Sc4TaN5 [Immm], (010) surface | DFT-r2SCAN (remark: on (010), next to N and Sc) | r2SCAN H2* dissociation barrier: 0.56 eV | energy barrier for dissociating gaseous H2 on the surface (r²SCAN): 0.47 eV | E_FS(H2 dissociation, adjacent fragments, r²SCAN): 0.29 eV | DFT-r2SCAN transition-state energy for bond cleavage in H2: 0.47 eV